Computed values

| Compound | Space group | Theory | Remark | ΔE_f [eV atom⁻¹] | expt. |
|---|---|---|---|---|---|
| Hf2TiNbN4 | P2/m | optB86b-vdW | doubtful: it includes the strain energy of another functional's geometry | -1.8 | - |
| Ag2Bi2O2SSe | P4mm | HSE06+D3(BJ) | doubtful: it includes the strain energy of another functional's geometry | -0.7 | - |
| strontium hafnium selenide (SrHfSe3) | P-1 | r2SCAN+rVV10+SOC | doubtful: it includes the strain energy of another functional's geometry | -1.8 | - |
| InGa4As3Sb2 | R3m | OFR2 | - | -0.3 | - |
| CsVF3 | Pm-3m | r2SCAN | - | -3.1 | - |
| Sr4Zn2SbAsBi2 | Cm | N12 | - | -0.6 | - |
| MgPb2SnTe4 | C2/m | AM05 | doubtful: it includes the strain energy of another functional's geometry | -0.4 | - |
| Zr3NbN4 | Pmm2 | r2SCAN+D3(BJ)-ATM | - | -1.8 | - |
| LiRhS2 | P-3m1 | r2SCAN+D3(BJ) | - | -1.1 | - |
| Ba2PdCuSb2 | P-6m2 | HSE06 | - | -1.0 | - |
| RuPtNiAl3 | P4mm | LDA | - | -0.8 | - |
| Ca2Mg3Zn | R-3m | HSE06 | doubtful: it includes the strain energy of another functional's geometry | -0.1 | - |
| Pb3CdS2Se2 | R3m | LDA | doubtful: it includes the strain energy of another functional's geometry | -0.5 | - |
| Pb2SbBr | R-3m | mBEEF | - | -0.4 | - |
| CoAl3 | P63/mmc | LDA | - | -0.5 | CoAl3 (phase not stated): formation enthalpy = -36.4 kcal/mol (298 K) |
| MgAg2GeSe4 | I-42m | PBEsol | - | -0.4 | - |
| Ge3SSeTe | Cm | PET-OMat-S (machine-learned potential) | - | -0.2 | - |
| TaNi3 | Pmmn | MACE-MPA-0 (machine-learned potential) | - | -0.4 | - |
| Ba2SrIn2 | P-3m1 | r2SCAN | - | -0.4 | - |
| CdSc3Ag2 | P4/mmm | r2SCAN | - | -0.3 | - |
| CaAl2TiO6 | R-3 | vdW-DF-C09 | doubtful: it includes the strain energy of another functional's geometry | -3.4 | - |
| Ti3N | P6322 | PBEsol | - | -1.1 | - |
| Cd2Pb2BiAs3 | C2 | optB88-vdW | doubtful: it includes the strain energy of another functional's geometry | 0.1 | - |
| Cu2B2SSe3 | C2 | optPBE-vdW | - | -0.2 | - |